Relaxed structures from a DFT study of these cases:
- a 2-atom Mg cluster on 4H-SiC(0001), with one H on each top Si atom
- a single Mg adatom on 4H-SiC(0001), with one H on each top Si atom
- a 3-atom Mg cluster on 4H-SiC(0001), with one H on each top Si atom
- a 4-atom Mg cluster on 4H-SiC(0001), with one H on each top Si atom

They can include metastable forms and reference structures, such as a clean host or a free molecule. Learned potentials proposed many of the starting structures, and made any amorphous part.

A slab (C48H24MgSi48), relaxed in r2SCAN+rVV10 with the first 36 atoms held:
121
Lattice="10.6518 0 0 -5.3259 9.2248 0 0 0 29.3" pbc="T T F"
H 0 0 2
H 5.326 0 2
H 2.663 1.537 2
H 7.989 1.537 2
H 0 3.075 2
H 5.326 3.075 2
H -2.663 4.612 2
H 2.663 4.612 2
H 0 6.15 2
H 5.326 6.15 2
H -2.663 7.687 2
H 2.663 7.687 2
C 0 0 3.098
C 5.326 0 3.098
C 2.663 1.537 3.098
C 7.989 1.537 3.098
C 0 3.075 3.098
C 5.326 3.075 3.098
C -2.663 4.612 3.098
C 2.663 4.612 3.098
C 0 6.15 3.098
C 5.326 6.15 3.098
C -2.663 7.687 3.098
C 2.663 7.687 3.098
Si 3.551 0 3.729
Si 8.876 0 3.729
Si 0.888 1.537 3.729
Si 6.214 1.537 3.729
Si -1.775 3.075 3.729
Si 3.551 3.075 3.729
Si 0.888 4.612 3.729
Si 6.214 4.612 3.729
Si -1.775 6.15 3.729
Si 3.551 6.15 3.729
Si -4.438 7.687 3.729
Si 0.888 7.687 3.729
C 3.551 0 5.617
C 8.877 0 5.617
C 0.888 1.537 5.617
C 6.214 1.537 5.617
C -1.775 3.075 5.617
C 3.551 3.075 5.617
C 0.888 4.612 5.617
C 6.214 4.612 5.617
C -1.775 6.15 5.617
C 3.551 6.15 5.617
C -4.438 7.688 5.617
C 0.888 7.687 5.617
Si 0 0 6.245
Si 5.326 0 6.245
Si 2.663 1.537 6.245
Si 7.989 1.537 6.245
Si 0 3.075 6.244
Si 5.326 3.075 6.245
Si -2.663 4.612 6.244
Si 2.664 4.612 6.244
Si 0 6.15 6.244
Si 5.326 6.15 6.245
Si -2.663 7.687 6.245
Si 2.663 7.687 6.245
C 0 0 8.128
C 5.326 0 8.129
C 2.664 1.538 8.129
C 7.989 1.537 8.128
C 0.001 3.075 8.128
C 5.326 3.075 8.128
C -2.663 4.612 8.127
C 2.664 4.612 8.128
C 0.001 6.15 8.128
C 5.326 6.15 8.128
C -2.663 7.688 8.129
C 2.663 7.687 8.129
Si 1.775 0.001 8.763
Si 7.101 0 8.763
Si -0.887 1.538 8.762
Si 4.439 1.537 8.763
Si 1.776 3.075 8.762
Si 7.101 3.075 8.762
Si -0.888 4.612 8.761
Si 4.439 4.613 8.763
Si -3.55 6.15 8.761
Si 1.776 6.149 8.762
Si -0.887 7.687 8.762
Si 4.438 7.688 8.763
C 1.775 0 10.655
C -0.888 1.537 10.654
C 4.438 1.537 10.655
C 1.776 3.075 10.654
C 7.101 3.074 10.654
C -0.888 4.612 10.652
C 4.439 4.612 10.655
C 1.775 6.149 10.653
C -3.551 6.151 10.653
C -0.888 7.686 10.653
C 4.439 7.687 10.655
C 1.775 9.223 10.655
Si 0 0 11.272
Si 5.326 -0.001 11.271
Si 2.663 1.538 11.272
Si 7.989 1.537 11.27
Si 0 3.075 11.268
Si 5.326 3.074 11.27
Si -2.664 4.612 11.267
Si 2.663 4.612 11.271
Si 0 6.149 11.269
Si 5.326 6.15 11.271
Si -2.663 7.687 11.272
Si 2.664 7.686 11.272
H 0 0.002 12.761
H 2.662 1.538 12.761
H 7.991 1.539 12.76
H -0.001 3.076 12.76
H 5.328 3.074 12.76
H -2.662 4.613 12.758
H 2.66 4.612 12.761
H -0.001 6.149 12.76
H 5.328 6.149 12.761
H -2.661 7.684 12.761
H 2.662 7.685 12.761
H -0.001 9.222 12.761
Mg -0.908 4.649 15.781

A slab (C48H24MgSi48), relaxed in r2SCAN+rVV10 with the first 36 atoms held:
121
Lattice="10.6518 0 0 -5.3259 9.2248 0 0 0 29.3" pbc="T T F"
H 0 0 2
H 5.326 0 2
H 2.663 1.537 2
H 7.989 1.537 2
H 0 3.075 2
H 5.326 3.075 2
H -2.663 4.612 2
H 2.663 4.612 2
H 0 6.15 2
H 5.326 6.15 2
H -2.663 7.687 2
H 2.663 7.687 2
C 0 0 3.098
C 5.326 0 3.098
C 2.663 1.537 3.098
C 7.989 1.537 3.098
C 0 3.075 3.098
C 5.326 3.075 3.098
C -2.663 4.612 3.098
C 2.663 4.612 3.098
C 0 6.15 3.098
C 5.326 6.15 3.098
C -2.663 7.687 3.098
C 2.663 7.687 3.098
Si 3.551 0 3.729
Si 8.876 0 3.729
Si 0.888 1.537 3.729
Si 6.214 1.537 3.729
Si -1.775 3.075 3.729
Si 3.551 3.075 3.729
Si 0.888 4.612 3.729
Si 6.214 4.612 3.729
Si -1.775 6.15 3.729
Si 3.551 6.15 3.729
Si -4.438 7.687 3.729
Si 0.888 7.687 3.729
C 3.551 0 5.617
C 8.877 0 5.617
C 0.888 1.537 5.617
C 6.214 1.538 5.617
C -1.775 3.075 5.617
C 3.551 3.075 5.617
C 0.888 4.612 5.617
C 6.214 4.613 5.617
C -1.775 6.15 5.617
C 3.551 6.15 5.617
C -4.438 7.687 5.617
C 0.888 7.687 5.617
Si 0 0 6.245
Si 5.327 0 6.245
Si 2.663 1.537 6.244
Si 7.989 1.537 6.245
Si 0 3.075 6.245
Si 5.326 3.075 6.245
Si -2.663 4.612 6.245
Si 2.663 4.612 6.245
Si 0.001 6.15 6.245
Si 5.326 6.15 6.245
Si -2.663 7.687 6.245
Si 2.663 7.687 6.245
C 0.001 0 8.128
C 5.326 0 8.128
C 2.663 1.537 8.127
C 7.989 1.538 8.128
C 0 3.075 8.128
C 5.326 3.075 8.128
C -2.662 4.613 8.129
C 2.662 4.612 8.128
C 0.001 6.149 8.129
C 5.326 6.15 8.128
C -2.662 7.687 8.128
C 2.663 7.688 8.129
Si 1.776 -0.001 8.761
Si 7.102 0 8.762
Si -0.887 1.537 8.762
Si 4.438 1.538 8.761
Si 1.775 3.074 8.762
Si 7.101 3.076 8.762
Si -0.887 4.612 8.763
Si 4.438 4.613 8.761
Si -3.551 6.15 8.762
Si 1.776 6.15 8.763
Si -0.887 7.687 8.762
Si 4.439 7.687 8.762
C 1.775 -0.001 10.653
C 7.101 0 10.654
C -0.888 1.538 10.655
C 4.438 1.537 10.652
C 1.775 3.075 10.653
C 7.102 3.075 10.653
C -0.888 4.611 10.655
C 4.438 4.613 10.653
C -3.55 6.149 10.655
C 1.775 6.149 10.655
C -0.888 7.686 10.654
C 4.438 7.688 10.655
Si 0.001 0 11.27
Si 5.325 0 11.269
Si 2.663 1.537 11.268
Si 7.988 1.537 11.271
Si 0.001 3.075 11.272
Si 5.326 3.075 11.267
Si -2.663 4.612 11.271
Si 2.663 4.612 11.271
Si 0 6.149 11.272
Si 5.326 6.15 11.27
Si -2.663 7.687 11.271
Si 2.663 7.687 11.271
H 0.001 0.001 12.76
H 5.325 0.002 12.76
H 2.664 1.538 12.759
H 7.986 1.538 12.761
H 0.002 3.074 12.761
H 5.326 3.075 12.758
H 2.665 4.609 12.761
H 7.987 4.61 12.761
H -0.001 6.15 12.761
H 5.325 6.148 12.76
H -2.663 7.689 12.761
H 2.661 7.688 12.76
Mg 4.322 1.835 15.788

A slab (C48H24MgSi48), relaxed in PBEsol with the first 36 atoms held:
121
Lattice="10.6518 0 0 -5.3259 9.2248 0 0 0 29.3" pbc="T T F"
H 0 0 2
H 5.326 0 2
H 2.663 1.537 2
H 7.989 1.537 2
H 0 3.075 2
H 5.326 3.075 2
H -2.663 4.612 2
H 2.663 4.612 2
H 0 6.15 2
H 5.326 6.15 2
H -2.663 7.687 2
H 2.663 7.687 2
C 0 0 3.098
C 5.326 0 3.098
C 2.663 1.537 3.098
C 7.989 1.537 3.098
C 0 3.075 3.098
C 5.326 3.075 3.098
C -2.663 4.612 3.098
C 2.663 4.612 3.098
C 0 6.15 3.098
C 5.326 6.15 3.098
C -2.663 7.687 3.098
C 2.663 7.687 3.098
Si 3.551 0 3.729
Si 8.876 0 3.729
Si 0.888 1.537 3.729
Si 6.214 1.537 3.729
Si -1.775 3.075 3.729
Si 3.551 3.075 3.729
Si 0.888 4.612 3.729
Si 6.214 4.612 3.729
Si -1.775 6.15 3.729
Si 3.551 6.15 3.729
Si -4.438 7.687 3.729
Si 0.888 7.687 3.729
C 3.551 0 5.617
C 8.877 0 5.617
C 0.888 1.537 5.617
C 6.214 1.537 5.617
C -1.775 3.075 5.617
C 3.551 3.075 5.617
C 0.888 4.612 5.617
C 6.214 4.612 5.617
C -1.775 6.15 5.617
C 3.551 6.15 5.617
C -4.438 7.687 5.617
C 0.888 7.687 5.617
Si 0 0 6.247
Si 5.326 0 6.247
Si 2.663 1.537 6.247
Si 7.989 1.537 6.247
Si 0 3.075 6.247
Si 5.326 3.075 6.247
Si -2.663 4.612 6.247
Si 2.663 4.612 6.247
Si 0 6.15 6.247
Si 5.326 6.149 6.247
Si -2.663 7.687 6.247
Si 2.663 7.687 6.247
C 0 0 8.132
C 5.326 0 8.132
C 2.663 1.537 8.132
C 7.989 1.538 8.132
C 0 3.075 8.132
C 5.326 3.075 8.132
C -2.663 4.612 8.132
C 2.663 4.612 8.132
C 0 6.15 8.132
C 5.326 6.149 8.132
C -2.663 7.687 8.132
C 2.663 7.687 8.132
Si 1.775 -0.001 8.767
Si 7.101 0 8.768
Si -0.887 1.537 8.767
Si 4.438 1.537 8.767
Si 1.775 3.075 8.767
Si 7.101 3.075 8.767
Si -0.887 4.612 8.767
Si 4.438 4.612 8.767
Si -3.55 6.15 8.767
Si 1.776 6.15 8.767
Si -0.887 7.687 8.767
Si 4.439 7.687 8.767
C 1.776 -0.001 10.66
C 7.102 0 10.66
C -0.887 1.537 10.66
C 4.439 1.537 10.66
C 1.775 3.075 10.66
C 7.101 3.075 10.66
C -0.887 4.612 10.659
C 4.438 4.612 10.66
C -3.55 6.149 10.66
C 1.776 6.149 10.66
C -0.887 7.687 10.66
C 4.438 7.687 10.66
Si 0 0 11.277
Si 5.326 0 11.277
Si 2.663 1.537 11.277
Si 7.989 1.538 11.278
Si 0 3.075 11.277
Si 5.326 3.075 11.278
Si -2.663 4.612 11.277
Si 2.663 4.612 11.277
Si 0 6.15 11.276
Si 5.326 6.149 11.277
Si -2.662 7.686 11.277
Si 2.663 7.687 11.277
H 0 0.001 12.78
H 2.663 1.538 12.78
H 7.99 1.54 12.781
H -0.002 3.078 12.782
H 5.327 3.075 12.781
H -2.659 4.612 12.782
H 2.661 4.612 12.781
H -0.002 6.146 12.781
H 5.327 6.149 12.78
H -2.662 7.685 12.78
H 2.662 7.686 12.78
H 0 9.224 12.781
Mg -0.903 4.641 15.604

A slab (C48H24MgSi48), relaxed in rev-vdW-DF2 with the first 36 atoms held:
121
Lattice="10.6518 0 0 -5.3259 9.2248 0 0 0 29.3" pbc="T T F"
H 0 0 2
H 5.326 0 2
H 2.663 1.537 2
H 7.989 1.537 2
H 0 3.075 2
H 5.326 3.075 2
H -2.663 4.612 2
H 2.663 4.612 2
H 0 6.15 2
H 5.326 6.15 2
H -2.663 7.687 2
H 2.663 7.687 2
C 0 0 3.098
C 5.326 0 3.098
C 2.663 1.537 3.098
C 7.989 1.537 3.098
C 0 3.075 3.098
C 5.326 3.075 3.098
C -2.663 4.612 3.098
C 2.663 4.612 3.098
C 0 6.15 3.098
C 5.326 6.15 3.098
C -2.663 7.687 3.098
C 2.663 7.687 3.098
Si 3.551 0 3.729
Si 8.876 0 3.729
Si 0.888 1.537 3.729
Si 6.214 1.537 3.729
Si -1.775 3.075 3.729
Si 3.551 3.075 3.729
Si 0.888 4.612 3.729
Si 6.214 4.612 3.729
Si -1.775 6.15 3.729
Si 3.551 6.15 3.729
Si -4.438 7.687 3.729
Si 0.888 7.687 3.729
C 3.551 0 5.624
C 8.877 0 5.624
C 0.888 1.537 5.624
C 6.214 1.537 5.624
C -1.775 3.075 5.624
C 3.551 3.075 5.624
C 0.888 4.612 5.624
C 6.214 4.612 5.624
C -1.775 6.15 5.624
C 3.551 6.15 5.624
C -4.438 7.688 5.624
C 0.888 7.687 5.624
Si 0 0 6.259
Si 5.326 0 6.259
Si 2.663 1.537 6.259
Si 7.989 1.537 6.259
Si 0 3.075 6.259
Si 5.326 3.075 6.259
Si -2.663 4.612 6.258
Si 2.664 4.612 6.259
Si 0 6.15 6.259
Si 5.326 6.15 6.259
Si -2.663 7.687 6.259
Si 2.663 7.687 6.259
C 0 0 8.149
C 5.326 0 8.149
C 2.664 1.538 8.15
C 7.989 1.537 8.149
C 0.001 3.075 8.149
C 5.326 3.075 8.149
C -2.663 4.612 8.148
C 2.664 4.612 8.149
C 0.001 6.15 8.149
C 5.326 6.15 8.149
C -2.663 7.688 8.149
C 2.663 7.687 8.149
Si 1.775 0.001 8.789
Si 7.101 0 8.789
Si -0.887 1.538 8.788
Si 4.439 1.537 8.789
Si 1.776 3.075 8.788
Si 7.101 3.075 8.788
Si -0.888 4.612 8.787
Si 4.439 4.613 8.789
Si -3.55 6.15 8.788
Si 1.776 6.149 8.788
Si -0.887 7.687 8.788
Si 4.438 7.688 8.789
C 1.775 0 10.688
C -0.888 1.537 10.687
C 4.438 1.537 10.688
C 1.776 3.075 10.687
C 7.101 3.074 10.687
C -0.888 4.612 10.686
C 4.439 4.612 10.688
C 1.775 6.149 10.687
C -3.551 6.151 10.687
C -0.888 7.686 10.687
C 4.439 7.687 10.688
C 1.775 9.223 10.688
Si 0 0 11.312
Si 5.326 -0.001 11.311
Si 2.663 1.538 11.312
Si 7.989 1.537 11.311
Si 0 3.075 11.309
Si 5.326 3.074 11.311
Si -2.664 4.612 11.308
Si 2.663 4.612 11.311
Si 0 6.149 11.309
Si 5.326 6.15 11.312
Si -2.663 7.687 11.312
Si 2.664 7.686 11.312
H 0 0.002 12.812
H 2.662 1.538 12.812
H 7.991 1.539 12.811
H -0.001 3.076 12.81
H 5.328 3.074 12.811
H -2.662 4.613 12.809
H 2.66 4.612 12.811
H -0.001 6.149 12.81
H 5.328 6.149 12.812
H -2.661 7.684 12.812
H 2.662 7.685 12.812
H -0.001 9.222 12.811
Mg -0.908 4.649 15.832

A slab (C48H24Mg2Si48), relaxed in r2SCAN+rVV10 with the first 36 atoms held:
122
Lattice="10.6518 0 0 -5.3259 9.2248 0 0 0 29.3" pbc="T T F"
H 0 0 2
H 5.326 0 2
H 2.663 1.537 2
H 7.989 1.537 2
H 0 3.075 2
H 5.326 3.075 2
H -2.663 4.612 2
H 2.663 4.612 2
H 0 6.15 2
H 5.326 6.15 2
H -2.663 7.687 2
H 2.663 7.687 2
C 0 0 3.098
C 5.326 0 3.098
C 2.663 1.537 3.098
C 7.989 1.537 3.098
C 0 3.075 3.098
C 5.326 3.075 3.098
C -2.663 4.612 3.098
C 2.663 4.612 3.098
C 0 6.15 3.098
C 5.326 6.15 3.098
C -2.663 7.687 3.098
C 2.663 7.687 3.098
Si 3.551 0 3.729
Si 8.876 0 3.729
Si 0.888 1.537 3.729
Si 6.214 1.537 3.729
Si -1.775 3.075 3.729
Si 3.551 3.075 3.729
Si 0.888 4.612 3.729
Si 6.214 4.612 3.729
Si -1.775 6.15 3.729
Si 3.551 6.15 3.729
Si -4.438 7.687 3.729
Si 0.888 7.687 3.729
C 3.55 0 5.617
C 8.877 0 5.617
C 0.888 1.537 5.617
C 6.214 1.538 5.617
C -1.775 3.075 5.617
C 3.551 3.075 5.617
C 0.888 4.612 5.617
C 6.213 4.612 5.617
C 3.551 6.15 5.617
C -1.775 6.15 5.617
C -4.438 7.687 5.617
C 0.888 7.687 5.617
Si 0 0 6.245
Si 5.326 0 6.244
Si 2.663 1.538 6.245
Si 7.989 1.538 6.244
Si 0 3.075 6.245
Si 5.326 3.075 6.245
Si -2.663 4.612 6.245
Si 2.663 4.612 6.245
Si 0 6.15 6.245
Si 5.326 6.15 6.245
Si -2.663 7.687 6.245
Si 2.663 7.687 6.245
C 0 0 8.129
C 5.326 0 8.127
C 2.663 1.538 8.129
C 7.989 1.538 8.128
C 0 3.075 8.128
C 5.325 3.076 8.129
C -2.664 4.613 8.128
C 2.663 4.613 8.129
C -0.001 6.15 8.128
C 5.325 6.15 8.129
C -2.663 7.688 8.128
C 2.663 7.688 8.128
Si 1.776 0 8.763
Si 7.101 0.001 8.761
Si -0.887 1.538 8.762
Si 4.438 1.538 8.762
Si 1.775 3.075 8.764
Si 7.101 3.075 8.762
Si -0.888 4.612 8.762
Si 4.438 4.613 8.764
Si -3.551 6.15 8.762
Si 1.775 6.151 8.762
Si -0.888 7.688 8.761
Si 4.438 7.688 8.763
C 1.774 0 10.655
C 7.101 0 10.654
C -0.887 1.538 10.654
C 4.438 1.538 10.654
C 1.775 3.075 10.656
C 7.101 3.075 10.654
C -0.889 4.612 10.654
C 4.438 4.612 10.657
C 1.775 6.15 10.654
C 7.1 6.149 10.654
C -0.889 7.687 10.653
C 4.438 7.687 10.656
Si -0.001 0 11.273
Si 5.325 0 11.268
Si 2.663 1.537 11.271
Si 7.989 1.538 11.269
Si -0.001 3.075 11.272
Si 5.326 3.074 11.272
Si -2.664 4.612 11.272
Si 2.663 4.612 11.273
Si -0.001 6.149 11.268
Si 5.326 6.15 11.273
Si -2.664 7.687 11.268
Si 2.662 7.687 11.271
H 10.649 0.003 12.763
H 2.665 1.534 12.763
H 7.988 1.537 12.761
H -0.003 3.076 12.763
H 5.328 3.071 12.763
H -2.663 4.614 12.763
H 2.661 4.614 12.763
H -0.004 6.153 12.761
H 5.33 6.151 12.763
H -2.662 7.685 12.761
H 2.659 7.69 12.763
H 0.001 9.222 12.762
Mg 6.747 0.439 15.674
Mg -1.07 7.292 15.66

A slab (C48H24Mg2Si48), relaxed in r2SCAN+rVV10 with the first 36 atoms held:
122
Lattice="10.6518 0 0 -5.3259 9.2248 0 0 0 29.3" pbc="T T F"
H 0 0 2
H 5.326 0 2
H 2.663 1.537 2
H 7.989 1.537 2
H 0 3.075 2
H 5.326 3.075 2
H -2.663 4.612 2
H 2.663 4.612 2
H 0 6.15 2
H 5.326 6.15 2
H -2.663 7.687 2
H 2.663 7.687 2
C 0 0 3.098
C 5.326 0 3.098
C 2.663 1.537 3.098
C 7.989 1.537 3.098
C 0 3.075 3.098
C 5.326 3.075 3.098
C -2.663 4.612 3.098
C 2.663 4.612 3.098
C 0 6.15 3.098
C 5.326 6.15 3.098
C -2.663 7.687 3.098
C 2.663 7.687 3.098
Si 3.551 0 3.729
Si 8.876 0 3.729
Si 0.888 1.537 3.729
Si 6.214 1.537 3.729
Si -1.775 3.075 3.729
Si 3.551 3.075 3.729
Si 0.888 4.612 3.729
Si 6.214 4.612 3.729
Si -1.775 6.15 3.729
Si 3.551 6.15 3.729
Si -4.438 7.687 3.729
Si 0.888 7.687 3.729
C 3.551 -0.001 5.617
C 8.876 0 5.616
C 0.887 1.537 5.617
C 6.214 1.537 5.617
C -1.775 3.075 5.617
C 3.551 3.075 5.617
C 0.887 4.613 5.617
C 6.214 4.613 5.617
C -1.775 6.15 5.617
C 3.551 6.15 5.616
C -4.438 7.687 5.616
C 0.888 7.687 5.617
Si 0 0 6.244
Si 5.326 0 6.245
Si 2.663 1.537 6.244
Si 7.989 1.537 6.245
Si 0 3.075 6.244
Si 5.326 3.075 6.244
Si -2.663 4.612 6.245
Si 2.663 4.612 6.244
Si 0 6.15 6.245
Si 5.326 6.149 6.245
Si -2.663 7.687 6.245
Si 2.663 7.687 6.245
C -0.001 0 8.128
C 5.326 -0.001 8.128
C 2.663 1.538 8.127
C 7.989 1.538 8.128
C -0.001 3.075 8.128
C 5.326 3.075 8.127
C -2.663 4.612 8.129
C 2.663 4.613 8.127
C 5.326 6.15 8.128
C -0.001 6.15 8.128
C -2.663 7.687 8.128
C 2.663 7.688 8.128
Si 1.775 -0.001 8.76
Si 7.101 0 8.762
Si -0.888 1.537 8.761
Si 4.438 1.537 8.761
Si 1.775 3.075 8.76
Si 7.101 3.075 8.762
Si -0.888 4.612 8.762
Si 4.438 4.612 8.761
Si -3.551 6.149 8.762
Si 1.775 6.15 8.761
Si -0.888 7.687 8.762
Si 4.438 7.686 8.761
C 1.774 -0.001 10.652
C 7.101 -0.001 10.655
C 4.439 1.536 10.653
C 9.763 1.538 10.653
C 1.774 3.075 10.652
C 7.101 3.075 10.654
C -0.888 4.612 10.655
C 4.439 4.613 10.653
C 7.1 6.15 10.654
C 1.774 6.151 10.652
C -0.888 7.687 10.655
C 4.437 7.686 10.652
Si 5.325 0 11.271
Si 10.65 -0.001 11.266
Si 2.663 1.538 11.264
Si 7.988 1.537 11.271
Si 0 3.075 11.27
Si 5.325 3.075 11.269
Si -2.664 4.612 11.271
Si 2.663 4.614 11.264
Si 0 6.15 11.271
Si 5.325 6.15 11.271
Si -2.664 7.687 11.27
Si 2.663 7.687 11.27
H 5.323 0.002 12.762
H 2.659 1.538 12.759
H 7.99 1.538 12.762
H 0.005 3.071 12.762
H 5.324 3.075 12.76
H 2.661 4.615 12.757
H 7.987 4.613 12.761
H 0.003 6.149 12.761
H 5.323 6.151 12.762
H -2.667 7.689 12.761
H 2.665 7.684 12.761
H 5.325 9.224 12.759
Mg 1.385 0.499 15.662
Mg 3.123 3.48 15.682

A slab (C48H24Mg2Si48), relaxed in PBEsol with the first 36 atoms held:
122
Lattice="10.6518 0 0 -5.3259 9.2248 0 0 0 29.3" pbc="T T F"
H 0 0 2
H 5.326 0 2
H 2.663 1.537 2
H 7.989 1.537 2
H 0 3.075 2
H 5.326 3.075 2
H -2.663 4.612 2
H 2.663 4.612 2
H 0 6.15 2
H 5.326 6.15 2
H -2.663 7.687 2
H 2.663 7.687 2
C 0 0 3.098
C 5.326 0 3.098
C 2.663 1.537 3.098
C 7.989 1.537 3.098
C 0 3.075 3.098
C 5.326 3.075 3.098
C -2.663 4.612 3.098
C 2.663 4.612 3.098
C 0 6.15 3.098
C 5.326 6.15 3.098
C -2.663 7.687 3.098
C 2.663 7.687 3.098
Si 3.551 0 3.729
Si 8.876 0 3.729
Si 0.888 1.537 3.729
Si 6.214 1.537 3.729
Si -1.775 3.075 3.729
Si 3.551 3.075 3.729
Si 0.888 4.612 3.729
Si 6.214 4.612 3.729
Si -1.775 6.15 3.729
Si 3.551 6.15 3.729
Si -4.438 7.687 3.729
Si 0.888 7.687 3.729
C 3.551 0 5.617
C 8.877 0 5.618
C 0.888 1.537 5.618
C 6.214 1.538 5.617
C -1.775 3.075 5.617
C 3.551 3.075 5.618
C 0.888 4.612 5.617
C 6.214 4.612 5.617
C -1.775 6.15 5.617
C 3.551 6.15 5.618
C -4.438 7.687 5.617
C 0.888 7.687 5.617
Si 0 0 6.247
Si 5.326 0 6.246
Si 2.663 1.538 6.247
Si 7.989 1.538 6.246
Si 0 3.075 6.247
Si 5.326 3.075 6.247
Si -2.663 4.612 6.246
Si 2.663 4.612 6.247
Si 0 6.15 6.246
Si 5.326 6.15 6.247
Si -2.663 7.687 6.246
Si 2.663 7.687 6.247
C 0 0 8.132
C 5.326 0.001 8.131
C 2.663 1.538 8.132
C 7.989 1.538 8.131
C 0.001 3.075 8.132
C 5.326 3.075 8.132
C -2.663 4.613 8.131
C 2.663 4.613 8.133
C 0.001 6.15 8.132
C 5.325 6.15 8.132
C -2.663 7.687 8.131
C 2.663 7.688 8.132
Si 1.775 0 8.766
Si 7.101 0.001 8.765
Si -0.887 1.538 8.766
Si 4.438 1.538 8.766
Si 1.775 3.075 8.767
Si 7.101 3.075 8.766
Si -0.888 4.612 8.765
Si 4.438 4.612 8.768
Si -3.551 6.15 8.766
Si 1.775 6.151 8.767
Si -0.888 7.688 8.763
Si 4.438 7.688 8.768
C 1.775 0.001 10.66
C 7.101 0 10.658
C -0.885 1.538 10.659
C 4.438 1.538 10.661
C 1.775 3.076 10.661
C 7.101 3.076 10.66
C -0.888 4.611 10.659
C 4.438 4.612 10.662
C 7.1 6.148 10.659
C 1.776 6.151 10.662
C -0.889 7.687 10.657
C 4.438 7.688 10.662
Si 0 0 11.278
Si 5.325 0 11.272
Si 2.662 1.538 11.277
Si 7.991 1.539 11.272
Si 0 3.075 11.278
Si 5.326 3.075 11.277
Si -2.663 4.613 11.277
Si 2.663 4.612 11.278
Si -0.001 6.149 11.271
Si 5.326 6.15 11.278
Si -2.665 7.686 11.272
Si 2.663 7.689 11.278
H 0 0.001 12.781
H 2.664 1.536 12.781
H 7.985 1.533 12.781
H -0.002 3.077 12.781
H 5.328 3.072 12.781
H -2.661 4.616 12.781
H 2.662 4.613 12.782
H -0.012 6.159 12.782
H 5.329 6.151 12.782
H -2.653 7.682 12.782
H 2.657 7.698 12.785
H 0.005 9.219 12.785
Mg 6.956 0.306 15.311
Mg -0.96 7.398 15.31

A slab (C48H24Mg2Si48), relaxed in rev-vdW-DF2 with the first 36 atoms held:
122
Lattice="10.6518 0 0 -5.3259 9.2248 0 0 0 29.3" pbc="T T F"
H 0 0 2
H 5.326 0 2
H 2.663 1.537 2
H 7.989 1.537 2
H 0 3.075 2
H 5.326 3.075 2
H -2.663 4.612 2
H 2.663 4.612 2
H 0 6.15 2
H 5.326 6.15 2
H -2.663 7.687 2
H 2.663 7.687 2
C 0 0 3.098
C 5.326 0 3.098
C 2.663 1.537 3.098
C 7.989 1.537 3.098
C 0 3.075 3.098
C 5.326 3.075 3.098
C -2.663 4.612 3.098
C 2.663 4.612 3.098
C 0 6.15 3.098
C 5.326 6.15 3.098
C -2.663 7.687 3.098
C 2.663 7.687 3.098
Si 3.551 0 3.729
Si 8.876 0 3.729
Si 0.888 1.537 3.729
Si 6.214 1.537 3.729
Si -1.775 3.075 3.729
Si 3.551 3.075 3.729
Si 0.888 4.612 3.729
Si 6.214 4.612 3.729
Si -1.775 6.15 3.729
Si 3.551 6.15 3.729
Si -4.438 7.687 3.729
Si 0.888 7.687 3.729
C 3.551 0 5.624
C 8.876 0 5.624
C 0.888 1.537 5.624
C 6.214 1.537 5.624
C -1.775 3.075 5.624
C 3.551 3.075 5.624
C 0.888 4.612 5.624
C 6.214 4.612 5.624
C -1.775 6.15 5.624
C 3.551 6.15 5.624
C -4.438 7.687 5.624
C 0.888 7.687 5.624
Si 0 0 6.259
Si 5.326 0 6.26
Si 2.663 1.537 6.259
Si 7.989 1.537 6.26
Si 0 3.075 6.259
Si 5.326 3.075 6.259
Si -2.663 4.612 6.259
Si 2.663 4.612 6.26
Si 0 6.15 6.259
Si 5.326 6.149 6.259
Si -2.663 7.687 6.259
Si 2.663 7.687 6.26
C 0 -0.001 8.149
C 5.326 0 8.15
C 2.663 1.537 8.15
C 7.989 1.537 8.15
C 0 3.075 8.149
C 5.326 3.075 8.15
C -2.663 4.612 8.149
C 0.001 6.15 8.149
C 5.326 6.149 8.15
C -2.663 7.687 8.15
C 2.663 7.687 8.15
C 2.663 4.612 8.15
Si 1.775 0 8.79
Si 7.102 0 8.789
Si -0.887 1.537 8.79
Si 4.438 1.537 8.79
Si 1.775 3.075 8.791
Si 7.101 3.075 8.79
Si -0.888 4.612 8.79
Si 4.439 4.612 8.791
Si -3.551 6.149 8.79
Si 1.776 6.149 8.79
Si -0.888 7.687 8.789
Si 4.439 7.687 8.79
C 1.775 0 10.689
C 7.102 0 10.689
C -0.886 1.537 10.688
C 4.438 1.537 10.689
C 1.776 3.074 10.691
C 7.101 3.075 10.689
C -0.888 4.611 10.688
C 4.438 4.612 10.691
C 1.776 6.15 10.689
C 7.101 6.149 10.688
C -0.888 7.686 10.688
C 4.438 7.687 10.69
Si 0 0 11.314
Si 5.326 -0.001 11.31
Si 2.663 1.536 11.314
Si 7.99 1.538 11.311
Si 0 3.075 11.314
Si 5.327 3.074 11.314
Si -2.663 4.612 11.314
Si 2.663 4.612 11.314
Si 0 6.149 11.31
Si 5.326 6.15 11.314
Si -2.664 7.686 11.311
Si 2.663 7.687 11.313
H 0.001 0 12.814
H 5.327 -0.001 12.814
H 2.665 1.535 12.815
H 7.991 1.538 12.813
H -0.002 3.076 12.815
H 5.327 3.073 12.815
H -2.662 4.613 12.814
H 2.662 4.614 12.815
H -0.002 6.149 12.813
H 5.325 6.15 12.814
H -2.663 7.685 12.813
H 2.661 7.689 12.815
Mg 6.844 0.436 15.676
Mg -1.054 7.257 15.682
